Simulation summary

Calculations on ScGa2AlN4 (P-42m, no. 111) with PBEsol yield a hole mass (harmonic mean over directions) of 1.618 m_e, a shear modulus (Hill average) of 74.30 GPa, a Young's modulus (Hill average) of 195.4 GPa, an elastic constant C11 of 238.0 GPa and an elastic constant C12 of 149.8 GPa. Calculations on zincblende SiC ([001] axis strained uniaxially by -1%) with SCAN yield a hole mass (harmonic mean over directions) of 0.474 m_e, an energy relative to the unstrained cell of 1.165 meV/atom and a uniaxial stress, positive in tension of -3.450 GPa. Experiment gives unstrained SiC (3C, F-43m) a hole mass of 0.45 m_e. With r2SCAN+D3(BJ), we obtain for β-Si3N4 (P6_3/m, no. 176) a hole mass (harmonic mean over directions) of 1.017 m_e. Calculations on Au2PbS3 (Cc, no. 9) ([010] axis strained uniaxially by -0.5%) with PBE yield a hole mass (harmonic mean over directions) of 0.392 m_e. With GLLB-SC, we obtain for W2Mo2Se7Te (P3m1) a hole mass (harmonic mean over directions) of 1.459 m_e. Calculations on C (Ia-3, no. 206) (under biaxial strain of +1.2% in the (110) plane) with rSCAN yield a hole mass (harmonic mean over directions) of 0.452 m_e. When C (diamond, Fd-3m) is measured, the hole mass is 1.1 m_e (single crystal, effective mass from Hall data, natural p-type, Hall measurements). Calculations on InGa2Al2As5 (I-4m2, no. 119) (under biaxial strain of +2% in the (001) plane) with r2SCAN+D3(BJ) yield a hole mass (harmonic mean over directions) of 0.153 m_e. With LDA, we obtain for Hf2ZrTiO8 (P-42m, no. 111) (remark: doubtful) a hole mass (harmonic mean over directions) of 2.286 m_e. With r²SCAN, we obtain for ordered Al0.75In0.25N (Cm, no. 8) ([010] axis strained uniaxially by -0.75%) (remark: doubtful) a hole mass (harmonic mean over directions) of 0.857 m_e. With PBEsol+D3(BJ), we obtain for Ga5AlP6 (C222, no. 21) (under biaxial strain of +1.2% in the (001) plane) a hole mass (harmonic mean over directions) of 0.238 m_e, an energy relative to the unstrained cell of 2.355 meV/atom and a mean in-plane stress, positive in tension of 1.585 GPa. With PBE, we obtain for BaSrZr2O6 (P4/mmm, no. 123) (at 2 GPa) (remark: doubtful) a hole mass (harmonic mean over directions) of 1.250 m_e. Calculations on AgGaSeTe (Cc) with PBEsol (remark: doubtful: the gap is so narrow that the bands may be inverted) yield a hole mass (harmonic mean over directions) of 0.073 m_e.